crystal; space group; theory; remark; result
monoclinic Ba₂PdPtH₈; C2/m, #12; r2SCAN meta-GGA; -; direction-averaged hole mass m_h (harmonic mean) 0.679 m0
tetragonal K₂MgSiTe₄; I4̄, #82; rMGGAC; doubtful; direction-averaged hole mass m_h (harmonic mean) 0.962 m0
SrCaSn2TeS3; Pm; vdW-DF2; -; "direction-averaged hole mass m_h (harmonic mean) 0.549 m0; enthalpy of mixing ΔH_mix from the P2/m end members SrCaSn₂Te₄ and SrCaSn₂S₄ 32.02 meV atom⁻¹"
HgInAlTe4; I-4; r2SCAN meta-GGA; -; direction-averaged hole mass m_h (harmonic mean) 0.246 m0
Sn3Mg3Se5Te; P3m1; DFT-LDA; doubtful; direction-averaged hole mass m_h (harmonic mean) 0.514 m0
orthorhombic ordered LiGe₀.₅Si₀.₅S₂; Fmm2, #42; DFT (PBEsol); -; "direction-averaged hole mass m_h (harmonic mean) 0.367 m0; arithmetic mean of the Voigt and Reuss shear moduli 18.46 GPa; Hill Young's modulus E_H 47.66 GPa; Voigt-Reuss-Hill Poisson ratio ν_VRH 0.291; longitudinal acoustic velocity (polycrystalline average) 4.943 km/s"
Ga2AsPS6Se2; P1; WC; -; direction-averaged hole mass m_h (harmonic mean) 0.843 m0
Ba4Se3Te; Pmmm; r2SCAN meta-GGA; -; direction-averaged hole mass m_h (harmonic mean) 0.516 m0
rhombohedral Nb₃ReS₈; R3m, #160; vdW-DF3-opt2; doubtful: the gap is so narrow that the bands may be inverted; direction-averaged hole mass m_h (harmonic mean) 0.123 m0
monoclinic ordered CsSn₀.₅Ge₀.₅FBr₂; Pm, #6; WC; doubtful; direction-averaged hole mass m_h (harmonic mean) 1.225 m0
trigonal NaInS₂; P3̄m1, #164; DFT (PBEsol); -; "direction-averaged hole mass m_h (harmonic mean) 0.688 m0; arithmetic mean of the Voigt and Reuss shear moduli 26.82 GPa; Hill Young's modulus E_H 68.38 GPa; elastic modulus C11 104.0 GPa; elastic modulus C12 40.90 GPa"
monoclinic Li₃BrICl; Cc, #9; DFT (PBEsol); doubtful; direction-averaged hole mass m_h (harmonic mean) 1.704 m0
Na2ZrF6; P-31m; AM05; doubtful; direction-averaged hole mass m_h (harmonic mean) 8.256 m0
Rb2MgCl2Br2; I4/mmm; DFT (PBEsol); -; "direction-averaged hole mass m_h (harmonic mean) 1.818 m0; arithmetic mean of the Voigt and Reuss shear moduli 9.78 GPa; Hill Young's modulus E_H 25.36 GPa; elastic modulus C11 42.34 GPa; elastic modulus C12 13.00 GPa"
rhombohedral HgHfO₃; R3̄c, #167; rev-vdW-DF2; -; direction-averaged hole mass m_h (harmonic mean) 3.342 m0
LiGeNO; R3m; DFT (PBEsol); doubtful; direction-averaged hole mass m_h (harmonic mean) 1.233 m0
hexagonal LaTeF; P6̄m2, #187; r2SCAN meta-GGA; -; "direction-averaged hole mass m_h (harmonic mean) 0.413 m0; relative energy E_rel (reference: P63/mmc structure) -9.36 meV atom⁻¹"
orthorhombic BeCdSSe; Pmm2, #25; LDA (VWN); -; direction-averaged hole mass m_h (harmonic mean) 0.323 m0
LiHgCl3; C2/m; r2SCAN+D3(BJ); doubtful; direction-averaged hole mass m_h (harmonic mean) 1.606 m0
tetragonal MgAgVO₄; I4̄, #82; r2SCAN meta-GGA; -; direction-averaged hole mass m_h (harmonic mean) 2.144 m0
tetragonal ordered Cs₀.₅Rb₀.₅LiS; P4mm, #99; r2SCAN meta-GGA; -; direction-averaged hole mass m_h (harmonic mean) 1.185 m0
MgZn5O6; P-3m1; r2SCAN+D4; -; direction-averaged hole mass m_h (harmonic mean) 1.122 m0
rhombohedral RbCd₂BO₃Cl₂; R32, #155; DFT (PBEsol); -; "direction-averaged hole mass m_h (harmonic mean) 2.117 m0; arithmetic mean of the Voigt and Reuss shear moduli 8.55 GPa; Hill Young's modulus E_H 22.82 GPa; elastic modulus C11 57.81 GPa; elastic modulus C12 24.17 GPa; elastic modulus C13 14.87 GPa"
tetragonal Rb₂MgGeO₄; I4̄, #82; optPBE-vdW; -; "direction-averaged hole mass m_h (harmonic mean) 2.591 m0; arithmetic mean of the Voigt and Reuss shear moduli 24.85 GPa; Hill Young's modulus E_H 65.15 GPa; elastic modulus C11 120.2 GPa; elastic modulus C12 27.45 GPa; elastic modulus C13 45.92 GPa"
trigonal SrCoO₆I; P312, #149; rMGGAC; doubtful; direction-averaged hole mass m_h (harmonic mean) 5.282 m0
cubic Sr₂YAuO₆; Fm3̄m, #225; HSE06 hybrid DFT; doubtful; direction-averaged hole mass m_h (harmonic mean) 1.361 m0
cubic Pb₆SiO₈; F4̄3m, #216; DFT (PBEsol); -; "direction-averaged hole mass m_h (harmonic mean) 2.102 m0; arithmetic mean of the Voigt and Reuss shear moduli 21.54 GPa; Hill Young's modulus E_H 53.93 GPa; elastic modulus C11 56.17 GPa; elastic modulus C12 26.28 GPa"
monoclinic FrKBrCl; P2/m, #10; HSE12; doubtful; direction-averaged hole mass m_h (harmonic mean) 1.619 m0
InAl2BAs4; Amm2; r2SCAN meta-GGA; -; direction-averaged hole mass m_h (harmonic mean) 0.171 m0
tetragonal AgInGa₄Te₄Se₄; P4̄2m, #111; DFT-LDA; doubtful: the gap is so narrow that the bands may be inverted; direction-averaged hole mass m_h (harmonic mean) 0.118 m0
orthorhombic ordered In₀.₂₅Al₀.₇₅P₀.₂₅Sb₀.₇₅; Pmm2, #25; OFR2; -; direction-averaged hole mass m_h (harmonic mean) 0.185 m0
CaMgZn2Bi2N6; P1; r2SCAN meta-GGA; doubtful: the gap is so narrow that the bands may be inverted; direction-averaged hole mass m_h (harmonic mean) 0.664 m0